Computed values

Crystal	Symmetry	Theory	Mean distance from Ta to its 2 nearest neighbours [Å]	Mean distance from Nb to its 2 nearest neighbours [Å]
TaNbO2I4	Cm	HSE06+D3	1.928	1.928